Computed values

At the TPSS level, IrGe (#62) shows a density of states within about 0.2 eV of the Fermi level of 0.527 states/eV per atom. At the rev-vdW-DF2 level, rock-salt gallium telluride (#225) shows a density of states within about 0.2 eV of the Fermi level of 0.412 states/eV per atom and a mean Fermi velocity of 11.09 10⁵ m/s. According to r²SCAN, TaNb3C4 (Pm-3m) has a density of states within about 0.2 eV of the Fermi level of 0.340 states/eV per atom. At the vdW-DF-cx level, In (indium) (#229) shows a density of states within about 0.2 eV of the Fermi level of 0.462 states/eV per atom, a mean Fermi velocity of 15.03 10⁵ m/s, a shear modulus (Hill average) of 2.83 GPa, a Young's modulus (Hill average) of 8.29 GPa, an elastic constant C11 of 38.17 GPa and an elastic constant C12 of 37.86 GPa. Experimentally, In (I4/mmm) has a Young's modulus of 11 GPa (293 K). Experimentally, In (tetragonal, I4/mmm) has a shear modulus of 3.8 GPa. At the rev-vdW-DF2 level, HfWTe4 (#187) (external pressure of 4 GPa) shows a density of states within about 0.2 eV of the Fermi level of 0.334 states/eV per atom. At the AM05 level, CoTe (P63/mmc) (remark: doubtful) shows a density of states within about 0.2 eV of the Fermi level of 0.933 states/eV per atom and a mean Fermi velocity of 3.023 10⁵ m/s. At the r²SCAN level, NbTi9 (#187) ([0001] axis strained uniaxially by +1.5%) shows a density of states within about 0.2 eV of the Fermi level of 1.083 states/eV per atom, an energy relative to the unstrained cell of 1.729 meV/atom and a uniaxial stress, positive in tension of 2.329 GPa. According to GGA-PBE, AuNiMn2Sb2 (#160) (biaxially strained by +1% in the (0001) plane, cell otherwise fixed) has a density of states within about 0.2 eV of the Fermi level of 0.230 states/eV per atom, a spin polarisation near the Fermi level of 57.87 %, a largest spin moment on one atom of 4.066 μB, an energy relative to the unstrained cell of 2.264 meV/atom and a mean in-plane stress, positive in tension of 1.960 GPa. At the vdW-DF-C09 level, YTe3 (yttrium tritelluride) (#63) shows a density of states within about 0.2 eV of the Fermi level of 0.240 states/eV per atom. At the RPBE level, HfZrTi2Si4 (Pm) (+3.6% biaxial strain in the (001) plane) shows a density of states within about 0.2 eV of the Fermi level of 0.324 states/eV per atom, an energy relative to the unstrained cell of 31.27 meV/atom and a mean in-plane stress, positive in tension of 8.167 GPa. According to GGA-PBEsol, Ti3ZrN4 (#221) ([001] axis strained uniaxially by -2%) has a density of states within about 0.2 eV of the Fermi level of 0.405 states/eV per atom, an energy relative to the unstrained cell of 6.441 meV/atom and a uniaxial stress, positive in tension of -11.42 GPa. According to r²SCAN, Cr3TaSi4 (#146) has a density of states within about 0.2 eV of the Fermi level of 0.808 states/eV per atom. According to r²SCAN, RuSi2 (#225) (keeping the NiSi2 lattice) has a density of states within about 0.2 eV of the Fermi level of 0.587 states/eV per atom and a mean Fermi velocity of 6.597 10⁵ m/s. At the GGA-PBEsol level, NiP (nickel monophosphide) (#194) shows a density of states within about 0.2 eV of the Fermi level of 0.416 states/eV per atom and a mean Fermi velocity of 5.918 10⁵ m/s. According to GGA-PBEsol, NbTi5 (#25) has a density of states within about 0.2 eV of the Fermi level of 1.196 states/eV per atom. According to LDA (VWN), LaMnCo (Imma) (+3% biaxial strain in the (001) plane, other dimensions held) has a density of states within about 0.2 eV of the Fermi level of 1.026 states/eV per atom, a spin polarisation near the Fermi level of -13.44 % and a largest spin moment on one atom of 2.845 μB. At the RPBE level, BiPb2AsS6 (#12) shows a density of states within about 0.2 eV of the Fermi level of 0.688 states/eV per atom. At the optB88-vdW level, SnZnAgMg (#216) shows a density of states within about 0.2 eV of the Fermi level of 0.461 states/eV per atom and a mean Fermi velocity of 10.53 10⁵ m/s. At the GGA-PBEsol level, BiFeZr2Te2 (#115) (biaxially strained by +3% in the (001) plane, cell otherwise fixed) shows a density of states within about 0.2 eV of the Fermi level of 0.830 states/eV per atom, a spin polarisation near the Fermi level of -21.95 %, a largest spin moment on one atom of 2.572 μB and a mean in-plane stress, positive in tension of 5.472 GPa. According to DFT-LDA, Mn2La2I (#187) has a density of states within about 0.2 eV of the Fermi level of 1.018 states/eV per atom. At the PBEsol+SOC level, ZrHfN2 (#123) ([100] axis strained uniaxially by +2%) shows a density of states within about 0.2 eV of the Fermi level of 0.310 states/eV per atom and a mean Fermi velocity of 9.904 10⁵ m/s. At the r²SCAN level, SiGa (#186) shows a density of states within about 0.2 eV of the Fermi level of 0.383 states/eV per atom and a mean Fermi velocity of 9.064 10⁵ m/s. According to GGA-PBE, Ti2ZrHfN4 (#65) (biaxial ε_∥ = +3%, (001) plane) has a density of states within about 0.2 eV of the Fermi level of 0.470 states/eV per atom, an energy relative to the unstrained cell of 30.19 meV/atom and a mean in-plane stress, positive in tension of 14.27 GPa. At the DFT-LDA level, WVTaN3 (#38) (external pressure of 3 GPa) shows a density of states within about 0.2 eV of the Fermi level of 0.403 states/eV per atom.